Calculated properties

Na_{Nb} in Nb (space group No. 229) was studied in PBEsol on r2SCAN geometries (remark: not checked against measurements), where its dissolution energy of Na, referenced to bulk Na equals 3.07 eV.

Within PBE0-D3(BJ) on r2SCAN+rVV10 geometries, one He atom in glassy GeSe2 (at the minimum-energy site of one simulation cell, centre 3.35 Å from the closest atom of the guest-free glass, closest contact He···Se = 3.37 Å) (remark: not checked against measurements; a learned potential made the glass) is found to have a dissolution energy (referenced to the free gas, negative if favorable) of -0.03 eV.

Within DFT (r2SCAN), an extra Ir atom in amorphous Al2SiO5 (charge +3, Fermi level at mid-gap, mean over cells' lowest sites) (remark: not checked against measurements; a learned potential made the glass) is found to have a dissolution energy relative to bulk Ir of 6.99 eV and a solution energy relative to an isolated Ir atom of -0.12 eV.

Hf on Ta's site in Ta4N5 (space group I4/m) (rich limits set by the pure elements or spontaneous vacancies, ignoring other compounds) was studied in DFT (r2SCAN) (remark: not checked against measurements), where its heat of solution of bulk hafnium at the Ta-rich limit equals -1.47 eV and its heat of solution of bulk hafnium at the N-rich limit equals -3.43 eV.

Within optB86b-vdW on r2SCAN geometries, Hf_{Si} in NiSi (space group No. 62) (rich limits from the elemental reference phases or the onset of spontaneous vacancy formation, neglecting secondary compound phases) (remark: not checked against measurements) is found to have a heat of solution of bulk hafnium at the Ni-rich limit of -0.27 eV and a heat of solution of bulk hafnium at the Si-rich limit of 0.71 eV.

Ca_{Ta} in TaN (space group No. 189) (most stable of the symmetry-inequivalent sites) was studied in PBEsol on r2SCAN geometries (remark: not checked against measurements; may not be converged with the cell's size), where its solution energy of Ca relative to bulk Ca and bulk Ta equals 0.58 eV.

Mo_{Zr} in ZrC (space group No. 225) (rich limits from the elemental reference phases or the onset of spontaneous vacancy formation, neglecting secondary compound phases) was studied in PBEsol on r2SCAN geometries (remark: not checked against measurements), where its heat of solution of bulk molybdenum at the Zr-rich limit equals 0.95 eV and its heat of solution of bulk molybdenum at the C-rich limit equals -0.02 eV.

Within DFT (r2SCAN), Ge_{i} in AlTi2N (space group No. 194) (remark: not checked against measurements) is found to have a dissolution energy of Ge, referenced to bulk Ge of 1.74 eV.